Computed values

We ran Meep, on r²SCAN+U with the gap of HSE06 on Mn2V3O8 (P31c, trigonal) (gap: HSE06, wavelength: 202, period: 105, width: 31, height: 157) and found that its 202 nm extinction ratio as a wire-grid polarizer is 25.6 dB and its wire-grid transmission for the passed polarisation at 202 nm is 32 %. When La2CdO2 (I4/mmm, tetragonal) is calculated with DFT (r2SCAN) (remark: the magnetic order is undecided), the maximum local moment m_max is 0.06 μ_B, the magnetic polarization J is 0.02 T and the abs(P(E_F)) is 40 %. When the (010) surface of CrB-type LaGa (Cmcm) is calculated with DFT (r2SCAN), the E_vac − E_F is 2.50 eV. When Ca2Co3As4 (P-4m2, tetragonal) is calculated with r²SCAN+rVV10, the formation enthalpy is -0.62 eV per atom. We ran hybrid DFT (HSE06) on Sr4GeAs4 (P-43n, cubic) and found that its calculated min. direct gap is 1.41 eV and its calculated band gap including spin-orbit coupling is 1.30 eV. When NbV2P (Cmcm, orthorhombic) is calculated with DFT (r2SCAN), the mass per unit volume is 6.70 g/cc, the energy above the convex hull of competing phases is -33 meV atom⁻¹, the cohesive energy (E_coh) is 5.58 eV per atom and the total DOS at the Fermi energy is 0.50 per eV per atom. When rutile-type rhodium(IV) oxide (spin-paired calculation) is calculated with DFT (r2SCAN), the volume per atom is 10.4 Å³ per atom. When Cd3MnTe4 (Pmm2, orthorhombic) is calculated with hybrid DFT (HSE06), the volume per atom is 34.6 Å³ per atom. We ran DFT (r2SCAN) on FeCo2B (120) (Pnma, orthorhombic) and found that its E_vac − E_F is 4.50 eV. We ran DFT (r2SCAN) on La2YC6 (C2/m, monoclinic) and found that its minimum principal-axis plasma energy ħω_p,min is 5.23 eV, its ratio of the second-largest to the largest principal plasma energy is 0.78, its integrated solar absorptance A_sol of an optically flat surface is 24 %, its T_vis (daylight, 10 nm thick film) is 86 %, its plasmonic FOM (−Re ε/Im ε) at 633 nm is 4.89 and its power reflection coefficient at 633 nm is 85 %. We ran Boltzmann equation in the hybrid HSE06 on CaNi3(CO3)4 (R32, rhombohedral) (remark: without scattering by spins) and found that its lattice thermal conductivity anisotropy ratio κ_max/κ_min at 300 K (BTE, HSE06) is 1.30, its min. principal κ_L (300 K, BTE, HSE06) is 3.13 W/(m K) and its average lattice thermal conductivity at 300 K (HSE06) is 3.45 W/(m K). We ran DFT (r2SCAN) on CaCu4P2 (R-3m, rhombohedral) and found that its volume per atom is 14.7 Å³ per atom. We ran r²SCAN+rVV10 on Cu2MgSiSe3S (Cm, monoclinic) and found that its mass per unit volume is 4.48 g/cc, its energy above the convex hull of competing phases is 26 meV atom⁻¹ and its cohesive energy (E_coh) is 3.94 eV per atom. When ZrNbN2 (P4/mmm, tetragonal) (double counting: following, kelvin: 600, wavelength: 450) is calculated with r²SCAN+DMFT at 600 K with no U on the anions, the PM-phase bandgap E_g in the DMFT calculation of optical spectra is 0.0 eV, the R(450 nm) from DMFT is 64 %, the DMFT absorption coefficient at 450 nm is 65.9 per μm, the DMFT optical spectral weight below 0.5 eV relative to band theory is 93 %, the fraction of incident solar energy absorbed by the flat metal surface in DMFT is 17 % and the T_vis of a 10 nm metal film from DMFT is 48 %. We ran DFT (r2SCAN) on TmCu2Ge2 (I4/mmm) (wavelength: 710, thickness: 10) and found that its b* is 1, its CIELAB chroma C*_ab is 4, its integrated solar absorptance A_sol of an optically flat surface is 44 %, its T_vis (daylight, 10 nm thick film) is 31 %, its spectral width of the hyperbolic region is 0.00 eV and its 710 nm reflectivity contrast between light polarizations is 9 points. We ran r²SCANh on Ruddlesden-Popper dibarium stannate (I4/mmm, tetragonal) and found that its formation enthalpy is -2.61 eV per atom. We ran DFT (r2SCAN) on HfTi2C3 (P-3m1, trigonal) and found that its magnetic moment per atom is 0.00 μ_B/atom. We ran DFT (r2SCAN) on the (301) surface of Y2InGa2 (P4/mbm) and found that its E_vac − E_F is 3.71 eV. When CsPbLaF6 (I4mm, tetragonal) is calculated with PBE0, the high-frequency relative permittivity is 2.45, the lowest optical phonon frequency at Γ is 45 cm-1 and the highest optical phonon frequency for q → 0 including the nonanalytic term is 376 cm-1. When MgCdSe2 (112) (P-4m2, tetragonal) is calculated with DFT (r2SCAN), the surface formation energy is 0.45 J m-2. When La3Hg13 (Amm2) (wavelength: 350, thickness: 10) is calculated with DFT (PBEsol), the b* is 3, the CIELAB chroma C*_ab is 4, the integrated solar absorptance A_sol of an optically flat surface is 31 %, the T_vis (daylight, 10 nm thick film) is 27 %, the spectral width of the hyperbolic region is 0.00 eV and the 350 nm reflectivity contrast between light polarizations is 17 points. When NdScTe3 (Pnma, orthorhombic) is calculated with r²SCAN+rVV10, the volume per atom is 30.3 Å³ per atom. We ran r²SCAN+U on monoclinic WO3 (P21/c) and found that its compression modulus is 41 GPa. Experiment gives WO3 (P21/c) a bulk modulus of 27 GPa. When stannite CuZn2GaSe4 (temperature: 300, grain: 1) is calculated with Boltzmann equation in the hybrid HSE06, the average lattice thermal conductivity at 300 K from the Boltzmann transport equation (HSE06) is 8.52 W/(m K), the min. principal κ_L (300 K, BTE, HSE06) is 8.15 W/(m K), the lattice thermal conductivity anisotropy ratio κ_max/κ_min at 300 K (BTE, HSE06) is 1.14, the avg. phonon linewidth/frequency (300 K, BTE, HSE06) is 1.40 %, the wave-like tunneling fraction of κ_L at 300 K from the Boltzmann transport equation with HSE06 is 2.00 % and the HSE06 mean phonon thermal conductivity κ_ph from the Boltzmann transport equation at 300 K and 1 nm grain size is 0.430 W/(m K).